Simulation summary

crystal & case & theory & remark & thermodynamic transition level ε(0/-1) relative to the valence band maximum of amorphous In₂O₃ [eV] \\
\hline
interstitial oxygen near the interface between amorphous HfO₂ and the underlying amorphous In₂O₃ & a-HfO₂, 0.0 Å from interface 1, neighbours 1 Hf + 2 O at q = +2, 2 Hf + 1 In at q = -2 & r2SCAN meta-GGA & one site in one model; one charge is only metastable; not converged with the cell's size; the same calculation in HSE06 missed its lab check & 1.29 \\